## Sr5P8 [C2/m], Ge on P's site, site 4i at 0.45 0 0.34, in the growth that favours it most
r2SCAN+rVV10 with HSE06 band edges results
remark: further charges may be stable
formation energy ΔEf with the Fermi level at the center of the bandgap: 0.01 eV